{"formula": "La₂PI₂", "sg": "P3̄m1, #164", "xc": "r2SCAN+rVV10", "calculated band gap [eV]": 0.00}
{"formula": "Rb2CO3", "sg": "P63/mmc", "xc": "HSE06", "calculated band gap [eV]": 5.02}
{"formula": "NH₄Cl₃", "sg": "P4̄2m, #111", "xc": "HSE06", "calculated band gap [eV]": 3.08}
{"formula": "RhPtP", "sg": "F4̄3m, #216", "xc": "PBEsol", "calculated band gap [eV]": 0.00}
{"formula": "Li₂SiS₃", "sg": "Cmc2₁, #36", "xc": "r2SCAN", "calculated band gap [eV]": 3.47}
{"formula": "KPtAg", "sg": "Imma, #74", "xc": "r2SCAN", "calculated band gap [eV]": 0.00}
{"formula": "AsPS₃", "sg": "C2, #5", "xc": "HSE06", "calculated band gap [eV]": 2.61}
{"formula": "Nb2SbO7F", "sg": "Cmmm", "xc": "HSE06", "calculated band gap [eV]": 3.23}
{"formula": "CsYSe₄", "sg": "P4/nbm, #125", "xc": "G0W0 with spin-orbit coupling", "calculated band gap [eV]": 1.76}
{"formula": "K₂TeO₃", "sg": "P3̄, #147", "xc": "HSE06", "calculated band gap [eV]": 4.74}
{"formula": "ZrSiP", "sg": "Pnma, #62", "xc": "PBEsol", "calculated band gap [eV]": 0.00}
{"formula": "K₂Pt₃O₄", "sg": "R3̄m, #166", "xc": "r2SCAN", "calculated band gap [eV]": 1.52}
{"formula": "Li₂HgSiSe₄", "sg": "I4̄2m, #121", "xc": "HSE06", "calculated band gap [eV]": 2.20}
{"formula": "Li2UO4", "sg": "Pbam", "xc": "HSE06", "calculated band gap [eV]": 4.07}
{"formula": "LaCuTeSe", "sg": "P3m1, #156", "xc": "HSE06", "calculated band gap [eV]": 1.83}
{"formula": "KZn₂ScS₄", "sg": "P3̄m1, #164", "xc": "HSE06", "calculated band gap [eV]": 2.73}
{"formula": "Li₂Be(CN₂)₂", "sg": "I4̄2d, #122", "xc": "DD-r2SCANH", "calculated band gap [eV]": 7.23}
{"formula": "Li3Al2Nb3O12", "sg": "R-3", "xc": "HSE06", "calculated band gap [eV]": 4.17}
{"formula": "SrCaZnBiAs", "sg": "Ima2", "xc": "HSE06", "calculated band gap [eV]": 0.66}
{"formula": "CsHgScTe₃", "sg": "Cmcm, #63", "xc": "HSE06", "calculated band gap [eV]": 1.51}
{"formula": "RbNa₂Bi", "sg": "P6₃/mmc, #194", "xc": "HSE06", "calculated band gap [eV]": 0.00}
{"formula": "YMgTl2", "sg": "Fm-3m", "xc": "PBE", "calculated band gap [eV]": 0.00}
{"formula": "SnS2", "sg": "Fd-3m", "xc": "HSE06", "calculated band gap [eV]": 2.02, "measured": "SnS2 (CdI2 type, berndtite, P-3m1): band gap 2.2 eV"}
{"formula": "AcCdSnH", "sg": "P3m1, #156", "xc": "HSE06", "calculated band gap [eV]": 0.51}